First-principles data

According to transition-state theory on r2SCAN+rVV10, the reaction Hf(OtBu)4 → C16H35HfO4* + H* (by C-H scission, on the surface's metal atoms; Hf(OtBu)4 = tetrakis(tert-butoxo)hafnium) on (2×2)-O/Ru(0001) with 1/4 ML of O at hcp sites (surface cell area 1.76 nm², p = 10 Pa) (remark: this method missed its lab check on sticking probabilities; assumes that the H is carried off; includes a rearrangement of the surface; other bonds change too; with estimated vibrations) has a log10 of the net rate per site in s⁻¹, ignoring competing reactions (150 °C) of 4.1, a log10 of the net rate per site in s⁻¹, ignoring competing reactions (250 °C) of 4.0, a log10 of the net rate per site in s⁻¹, ignoring competing reactions (350 °C) of 4.0 and a log10 of the net rate per site in s⁻¹, ignoring competing reactions (450 °C) of 3.9.